[La(C$_2$O$_4$)$_2$(H$_2$O)$_4$]- in aqueous media, dodecahedral, singlet, ligand bound by 4 carboxyl O; ligand, in any protonation state: oxalate / ωB97M-V/SMD//B3LYP-D4 with no outer waters / lowest Wiberg bond order from La to the ligand's carboxyl O: 0.32 / highest Wiberg bond order from La to the ligand's carboxyl O: 0.34 / lowest Wiberg bond order from La to water: 0.22 / highest Wiberg bond order from La to water: 0.24